Computed values

Calculations on the reaction Ti(CH2)(CH3)Cp2* → Ti(CH3)Cp2* + CH2* on Si-terminated TiSi(210) (axes b < c < a) with RPBE//rev-vdW-DF2 yield an intrinsic activation energy of the surface step, from the adsorbed reactant of 0.82 eV.
Calculations on the reaction Ni(EtCp)2* → Ni(EtCp)* + (EtCp)* on Ni/Si-terminated NiSi(111) precovered with 2.6 H per nm² (A = 1.54 nm²) with rev-vdW-DF2 (remark: this method missed its lab check on clean surfaces' barriers; DFT didn't follow the whole path) yield an intrinsic activation energy of the surface step, from the adsorbed reactant of 1.41 eV.
Calculations on the reaction Ta(N(CH3)2)5(NH3)* → Ta(N(CH3)2)5(NH2)* + H* on N-terminated ε-TaN(10-11) with optB88-vdW//rev-vdW-DF2 (remark: the same calculation in rev-vdW-DF2 missed its lab check; further bonds break past the saddle) yield an intrinsic activation energy of the surface step, from the adsorbed reactant of 0.88 eV.
With RPBE//rev-vdW-DF2, we obtain for the reaction Mo((CH3)3CN)2(N(CH3)2)2* → Mo((CH3)3CN)(N(CH3)2)2* + (CH3)3CN* on Mo(110) precovered with 2.3 (CH3)3CN per nm² (A = 1.75 nm²) (remark: the reactant is unbound in this method, so this means little) an intrinsic activation energy of the surface step, from the adsorbed reactant of 1.38 eV.
With optB88-vdW//rev-vdW-DF2, we obtain for the reaction cyclo[C(CH3)(SiCl2)CHCHCHCH]* → (MeCp)* + SiCl2* on Si-terminated HfSi(210) (axes b < c < a) (remark: the same calculation in rev-vdW-DF2 missed its lab check) an intrinsic activation energy of the surface step, from the adsorbed reactant of 0.33 eV.
Calculations on the reaction CCHCHCHC* → CHCHCHC* + C* on Mo/Si-terminated tetragonal MoSi2(110) with r²SCAN+rVV10//rev-vdW-DF2 (remark: the same calculation in rev-vdW-DF2 missed its lab check) yield an intrinsic activation energy of the surface step, from the adsorbed reactant of 1.18 eV.
With RPBE//rev-vdW-DF2, we obtain for the reaction Ir(hfac)(CO)2* → Ir(CO)2* + hfac* on Ir(211) precovered with 5.5 H per nm² (1.82 nm² cell, hfac: hexafluoroacetylacetonate) an intrinsic activation energy of the surface step, from the adsorbed reactant of 0.10 eV, a TS energy vs. gas-phase reactant of -0.10 eV and a difference in gas-referenced transition-state energy between the covered and clean surfaces (covered − clean) of 1.47 eV.
With optB88-vdW//rev-vdW-DF2, we obtain for the reaction Al(N(CH3)2)(Me-amd)* → Al(N(CH3)2)* + Me-amd* on Al-terminated NiAl(100) (Me-amd: N,N'-dimethylacetamidinate) (remark: the same calculation in rev-vdW-DF2 missed its lab check) an intrinsic activation energy of the surface step, from the adsorbed reactant of 0.58 eV.
Calculations on SiH3N(CH3)2* → SiH2N(CH3)2* + H* on NbSi2(10-12), Si-terminated, 3.9 CH3O nm⁻² precoverage (A = 1.53 nm²) with RPBE//rev-vdW-DF2 (remark: an adsorbed state may be short-lived; the layer rearranges into a higher form than its reference, and a lower one may exist; the top lies below the separated reactants or products) yield an intrinsic activation energy of the surface step, from the adsorbed reactant of -0.01 eV.
Calculations on the reaction Rh(C2H4)2(Cp)* → Rh(C2H4)2* + (Cp)* on Rh(211) precovered with 7.9 O per nm² (1.78 nm² cell) with rev-vdW-DF2 (remark: this method missed its lab check on clean surfaces' barriers; the layer rearranges into a higher form than its reference, and a lower one may exist; an adsorbate's ring lies on the surface, and has nearly left its metal; an adsorbed state may be short-lived; only an estimate, as no saddle converged; the top lies below the separated reactants or products) yield an intrinsic activation energy of the surface step, from the adsorbed reactant of -0.02 eV.
Calculations on the dissociation of adsorbed CH3CH(CH3)CH(CH3)CH3 into adsorbed CH3CH(CH3)C(CH3)CH3 and H on the Al/Ru-terminated RuAl(110) surface with r²SCAN+rVV10//rev-vdW-DF2 (remark: the same calculation in rev-vdW-DF2 missed its lab check; the slab's lower magnetic state isn't used) yield an intrinsic activation energy of the surface step, from the adsorbed reactant of 0.96 eV and a TS energy vs. gas-phase reactant of 0.08 eV.
With RPBE//rev-vdW-DF2, we obtain for the reaction Al(hfac)I2* → AlI2* + hfac* on Al/Cu-terminated η2-CuAl(001) (axes b < c < a) (hfac: hexafluoroacetylacetonate) (remark: DFT didn't follow the whole path) an intrinsic activation energy of the surface step, from the adsorbed reactant of 0.37 eV and a TS energy vs. gas-phase reactant of -0.42 eV.
With r²SCAN+rVV10//rev-vdW-DF2, we obtain for the reaction Al(C2H5)2(Cp)* → Al(C2H5)2* + (Cp)* on Al/Cu-terminated θ-CuAl2(101) (remark: the same calculation in rev-vdW-DF2 missed its lab check) an intrinsic activation energy of the surface step, from the adsorbed reactant of 0.40 eV and a TS energy vs. gas-phase reactant of -1.16 eV.
Calculations on Ru(dmpd)2(ads) → Ru(CH3C(CH2)CHC(CH2)CH2)(dmpd)(ads) + H(ads) on Ru(10-15) bearing 5.9 NH per square nanometre (1.69 nm² cell, dmpd: 2,4-dimethylpentadienyl) with optB88-vdW//rev-vdW-DF2 (remark: the same calculation in rev-vdW-DF2 missed its lab check on clean surfaces' barriers; the layer rearranges into a higher form than its reference, and a lower one may exist; the search may have missed a lower arrangement of the layer) yield an intrinsic activation energy of the surface step, from the adsorbed reactant of 0.58 eV, a TS energy vs. gas-phase reactant of -1.14 eV and a difference in gas-referenced transition-state energy between the covered and clean surfaces (covered − clean) of 2.58 eV.
Calculations on the reaction ZrF* → Zr* + F* on Si-terminated ZrSi2(021) (axes c < a < b) with r²SCAN+rVV10//rev-vdW-DF2 (remark: the same calculation in rev-vdW-DF2 missed its lab check) yield an intrinsic activation energy of the surface step, from the adsorbed reactant of 1.74 eV.
With RPBE//rev-vdW-DF2, we obtain for the reaction Ta(CH3)3Cl2* → Ta(CH3)2Cl2* + CH3* on Al-terminated Al3Ta(110) precovered with 3.6 CH3CH(CH2)CH3 per nm² (1.4 nm² cell) (remark: DFT didn't follow the whole path; the reactant is unbound in this method, so this means little) an intrinsic activation energy of the surface step, from the adsorbed reactant of 1.81 eV.